First-principles data

Ta7Mo (C2/m) by r2SCAN → real part of the dielectric constant at a wavelength of 633 nm -1.2, Im(ε) at 633 nm 12
Hf$_{5}$ScP$_{6}$ (C2/m) by r2SCAN → elastic modulus c$_{44}$ 121 GPa, elastic modulus c$_{55}$ 121 GPa, elastic modulus c$_{66}$ 88.0 GPa, elastic modulus c$_{15}$ -45.4 GPa, elastic modulus c$_{25}$ 45.7 GPa, elastic modulus c$_{35}$ 0.5 GPa
Au$_{6}$HfSc (C2/m) by r2SCAN → number of electrons in occupied 3d states per Sc atom 1.9, centre of gravity of the occupied Sc 3d states with respect to the Fermi energy -2.83 eV, number of electrons in occupied 5d states per Hf atom 3.1, centre of gravity of the occupied Hf 5d states with respect to the Fermi energy -3.32 eV, number of electrons in occupied 5d states per Au atom 9.6, centre of gravity of the occupied Au 5d states with respect to the Fermi energy -4.98 eV
CH$_{4}$S (C2/c) by r2SCAN+rVV10 → enthalpy of formation -0.14 eV atom⁻¹
Ba4Zn6F19 (I23) by r2SCAN → number of electrons in occupied 5p states per Ba atom 6.0, centre of gravity of the occupied Ba 5p states with respect to the Fermi energy -15.36 eV, number of electrons in occupied 3d states per Zn atom 10, centre of gravity of the occupied Zn 3d states with respect to the Fermi energy -8.90 eV, number of electrons in occupied 2p states per F atom 5.7, centre of gravity of the occupied F 2p states with respect to the Fermi energy -8.36 eV
RhRuZr$_{2}$ (P4/mmm) by r2SCAN → abs(C$_{Q}$) for Ru 22.4 MHz, Ru NQR frequency ν$_{NQR}$ (highest line) 6.71 MHz, Rh-site V$_{zz}$ 0.92 ×10²¹ V/m², EFG asymmetry (Rh) 0.00
AlZnTiZr (P4mm) by r2SCAN → bulk modulus B 110 GPa
Ir$_{6}$CoFe$_{5}$ (C2/m) by r2SCAN with spin–orbit coupling → orbital moment μ$_{L}$ of Co with magnetisation parallel to [1 0 $\bar{2}$] 0.073 μB, orbital magnetic moment of cobalt with spins along the b axis 0.073 μB